Computed values

Q: What does PBEsol on r2SCAN geometries give for Os on Al's site in IrAl [Pm-3m] (remark: not checked against measurements)?
A: The heat of solution of osmium (references: bulk Os and bulk Al) is 4.79 eV.

Q: What does r²SCAN give for an iridium-on-rhodium substitution in RhAl (rhodium aluminide) [Pm-3m, cubic] (element-rich limits at μ_i = μ_i(pure element) or where a vacancy formation energy reaches zero, other compounds neglected) (remark: not checked against measurements)?
A: The defect formation energy of dissolved Ir, Rh-rich chemical potentials, bulk Ir reference is 0.04 eV and the defect formation energy of dissolved Ir, Al-rich chemical potentials, bulk Ir reference is -1.75 eV.

Q: What does RPBE on r2SCAN geometries give for a vanadium-on-nickel substitution in NiSi (nickel monosilicide) [Pnma, orthorhombic] (remark: not checked against measurements)?
A: The heat of solution of vanadium (references: bulk V and bulk Ni) is 1.09 eV.

Q: What does PBEsol on r2SCAN geometries give for interstitial Ga in amorphous Ru50Ti50 (initially placed in the largest voids and relaxed, averaged over sites) (remark: not checked against measurements; a learned potential made the glass)?
A: The solution energy with respect to elemental bulk Ga is -0.63 eV and the solution energy at the easiest hop's saddle against bulk Ga is 0.66 eV.

Task: estimate the r²SCAN result for an antimony interstitial in WC (tungsten monocarbide) [P-6m2, hexagonal] (remark: not checked against measurements; it pushes an atom of C off its site).
Answer: Sb defect formation energy (reference: elemental bulk Sb) 13.22 eV

Task: estimate the PBEsol on rescaled RPBE geometries result for the Cl–vacancy complex in Fe (elemental iron) [Im-3m, cubic] (FM, Cl coordinated by 14 Fe, including the vacancy formation energy, relative to Cl2 gas) (remark: not checked against measurements).
Answer: solution energy without ZPE correction 2.32 eV and solution energy including RPBE zero-point energy 2.32 eV

Task: estimate the r²SCAN result for He trapped at a vacancy of Rh in RhSi [Pnma] (He next to 6 Si and 4 Rh, including the vacancy's formation, He taken from He gas, removed Rh referred to the pure element) (remark: not checked against measurements).
Answer: solution energy without ZPE correction 4.51 eV and ZPE-corrected solution energy 4.61 eV

Task: estimate the RPBE on r2SCAN geometries result for a vanadium-on-tantalum substitution in Ta4N5 [I4/m, tetragonal] (element-rich limits at μ_i = μ_i(pure element) or where a vacancy formation energy reaches zero, other compounds neglected) (remark: not checked against measurements).
Answer: defect formation energy of dissolved V, Ta-rich chemical potentials, bulk V reference 0.20 eV and defect formation energy of dissolved V, N-rich chemical potentials, bulk V reference -1.57 eV

Q: What does optB86b-vdW on r2SCAN geometries give for Y on Ta's site in Ta2N [P-31m] (rich limits set by the pure elements or spontaneous vacancies, ignoring other compounds) (remark: not checked against measurements)?
A: The defect formation energy of dissolved Y, Ta-rich chemical potentials, bulk Y reference is 0.40 eV and the defect formation energy of dissolved Y, N-rich chemical potentials, bulk Y reference is -1.14 eV.

Task: estimate the r²SCAN result for interstitial Li in Hf [P63/mmc] (remark: not checked against measurements).
Answer: Li defect formation energy (reference: elemental bulk Li) 2.86 eV

Q: What does r2SCAN on r2SCAN+rVV10 geometries give for one Ne atom in vitreous La2Si2O7 (site of lowest insertion energy in one supercell, nearest atom of the unperturbed glass 2.6 Å from its center, tightest contact Ne–O 2.61 Å) (remark: not checked against measurements; a learned potential made the glass; bonds of the glass change; counted from a lower form of the glass; a structure isn't fully relaxed)?
A: The dissolution energy (referenced to the free gas, negative if favorable) is 0.14 eV.

Q: What does RPBE on rescaled r2SCAN geometries give for F bound to the Ti vacancy in TiC (titanium(IV) carbide) [Fm-3m, cubic] (F in V_Ti (5 Ti, 2 C nearby), displaced host C, solution energy with vacancy formation, μ_F from F2(g), μ_Ti = elemental Ti) (remark: not checked against measurements)?
A: The solution energy without ZPE correction is 1.44 eV and the solution energy with zero-point vibrational energy (ZPVE) evaluated at the r2SCAN level is 1.47 eV.

Q: What does PBEsol on rescaled r2SCAN geometries give for interstitial Cl in VN [P-6m2] (most stable site, Cl takes a site of N and pushes that atom out, Cl next to 6 V and 9 N, host N displaced off the lattice sites, Cl taken from Cl2 gas) (remark: not checked against measurements; the lowest interstitial has a host atom off its site, which may take a high barrier to reach; in the undisturbed crystal it would dissolve less, bind to vacancies much more strongly and perhaps move faster; the small cell strains the interstitial, raising its energy)?
A: The solution energy without ZPE correction is 8.27 eV and the solution energy with zero-point vibrational energy (ZPVE) evaluated at the r2SCAN level is 8.34 eV.

Q: What does r2SCAN on r2SCAN+rVV10 geometries give for one H2O molecule in vitreous GeS2 (site of lowest insertion energy in one supercell, nearest atom of the unperturbed glass 2.41 Å from its center, tightest contact H–S 2.14 Å) (remark: not checked against measurements; a learned potential made the glass; bonds of the glass change)?
A: The dissolution energy (referenced to the free gas, negative if favorable) is -0.47 eV.

Task: estimate the optB86b-vdW on r2SCAN geometries result for a zinc-on-niobium substitution in NbN (niobium(III) nitride) [P-6m2, hexagonal] (element-rich limits at μ_i = μ_i(pure element) or where a vacancy formation energy reaches zero, other compounds neglected) (remark: not checked against measurements).
Answer: defect formation energy of dissolved Zn, Nb-rich chemical potentials, bulk Zn reference 4.06 eV and defect formation energy of dissolved Zn, N-rich chemical potentials, bulk Zn reference 1.39 eV

Q: What does PBEsol on r2SCAN geometries give for an antimony-on-zirconium substitution in ZrC (zirconium(IV) carbide) [Fm-3m, cubic] (element-rich limits at μ_i = μ_i(pure element) or where a vacancy formation energy reaches zero, other compounds neglected) (remark: not checked against measurements)?
A: The defect formation energy of dissolved Sb, Zr-rich chemical potentials, bulk Sb reference is 5.52 eV and the defect formation energy of dissolved Sb, C-rich chemical potentials, bulk Sb reference is 4.55 eV.